compound; space group; case; functional; calculated VBM–CBM gap [eV]; experiment
Ba2OTe; P3m1; at 4.5 GPa; HSE06@PBE; 1.58; Ba2OTe (P4/nmm) at ambient pressure: optical gap 3.0 eV (approximate value)
Al2SbAs; R3m; -1.6% biaxial strain in the (0001) plane; MS2; 1.02; -
NiSi2; Fm-3m; -1.2% uniaxial strain along [001]; RPBE; 0.00; -
GaIn2PAs2; I-4m2; -; PBE+D4; 0.00; -